{"compound": "ZnSnN2(11-20) slab", "space_group": "R3m", "system": "5.1 Å film", "method": "DFT (PBE)", "surface energy per unit area [J/m²]": 1.2}
{"compound": "ordered Cd0.5Zn0.5PS3", "space_group": "C2", "system": "neutral interstitial S (S_i), 30-atom cell", "method": "PBE0@PBE", "calculated maximum gap around the Fermi energy [eV]": 3.315, "calculated gap between the highest occupied and lowest unoccupied levels [eV]": 3.315}
{"compound": "Ti3CN2", "space_group": "P-3m1", "system": "(10-10) surface, 10.4 Å film", "method": "DFT (PBEsol)", "work function [eV]": 3.9}
{"compound": "LaMnRuSi2", "space_group": "I-4m2", "system": "(100) surface, 8.1 Å film", "method": "DFT (PBEsol)", "surface energy per unit area [J/m²]": 2.0}